At the r2SCAN level, AlPd2Mg3 [Fd-3m] shows a Pd 4d orbital occupancy per atom of 9.5, an occupied Pd 4d band center relative to the Fermi level of -3.52 eV, an Al 3p orbital occupancy per atom of 2.7 and an occupied Al 3p band center relative to the Fermi level of -3.35 eV.

According to r2SCAN, Pt4MnSr2Ge3 [P-4m2] has a Mn-site μ_spin magnitude (incl. SOC) of 3.96 Bohr magnetons.

At the r2SCAN+rVV10 level, HfMnCs2Se4 [Fddd] shows a total magnetic moment per atom of 0.00 μB/atom.

According to r2SCAN, Ti2P [Pnma] has a CIELAB lightness L* of 76, a CIELAB red-green coordinate a* of 3, a CIELAB b* of 0.00 and a C* (CIELAB color) of 3.

At the r2SCAN level, Y3Pt7Cu2 [R-3m] shows an Y 4d projected DOS at the Fermi level (states/eV per Y atom) of 0.53, a Pt 5d projected DOS at the Fermi level (states/eV per Pt atom) of 0.47 and a Cu 3d projected DOS at the Fermi level (states/eV per Cu atom) of 0.19.

According to r2SCAN, CuPd8Sb2 [Immm] has a reflectance at 450 nm of 55 %, a reflectance at 550 nm of 59 %, a reflectance at 633 nm of 61 % and a reflectance at 650 nm of 61 %.

At the r2SCAN shifted to the HSE06 gap level, IrAgNaF6 [P-31c] shows a calculated absorption onset relative to the band gap of 0.09 eV, a threshold energy for direct absorption of 10 per micrometer of 1.89 eV, a direct optical absorption coefficient α at λ = 589 nm of 12 per μm and a maximum theoretical PV efficiency for a 0.5-micrometer-thick absorber (direct absorption only) of 22.5 %.

According to HSE06, SnZr4N2S [P-6m2] has a calculated bandgap energy of 0.00 eV.

According to r2SCAN, Zr3Gd4O12 [P-1] has an elastic stiffness C44 of 83.3 GPa, an elastic stiffness C55 of 78.5 GPa, an elastic stiffness C66 of 84.2 GPa, an elastic stiffness C14 of -7.4 GPa, an elastic stiffness C15 of 6.0 GPa and an elastic stiffness C16 of -4.0 GPa.

At the r2SCAN level, Pt2TbSi [Pnma] shows a formation enthalpy of -1.26 eV atom⁻¹.

According to r2SCAN+U+rVV10, VRbCs2Br6 [Fm-3m] has a N_V (300 K) of 4.7e+20 per cm³, a spacing between the uppermost valence band and the next one of like spin of 0.01 eV and an energy spacing ΔE between the α- and β-spin valence-band tops of 0.31 eV.

According to r2SCAN+rVV10, InZnKBr4 [P21/m] has a Zn quadrupolar coupling magnitude of 3.26 MHz, a highest pure quadrupole resonance frequency of zinc of 0.892 MHz, a V_zz(In) of -1.50 ×10²¹ V/m², a η_Q(In) of 0.26, an In quadrupolar coupling magnitude of 28.0 MHz and a highest pure quadrupole resonance frequency of indium of 4.64 MHz.

According to HSE06, C13H10Cl2O3 [P-1] has a calculated bandgap energy of 3.84 eV.

According to r2SCAN+rVV10, Pu2CeK3S6 [C2/m] has an electron effective mass along b of 8.2 mₑ and a m_e* along a of 13 mₑ.

According to r2SCAN+U, MgMnSe2O8 [I-4m2] has a Mn 3d orbital occupancy per atom of 5.1, a manganese 3d band centre (filled states only, valence band top at zero) of -1.43 eV, a Se 4p orbital occupancy per atom of 1.4, a selenium 4p band centre (filled states only, valence band top at zero) of -6.24 eV, an O 2p orbital occupancy per atom of 5.0 and an oxygen 2p band centre (filled states only, valence band top at zero) of -3.09 eV.

According to r2SCAN+U, In2VO5 [Pna21] has a calculated volume deformation potential of the minimum direct band gap of 0.61 eV, a relative change in magnetic moment per unit volumetric strain, (dM/M)/(dV/V) of 0.30 and a bulk modulus of elasticity of 182 GPa.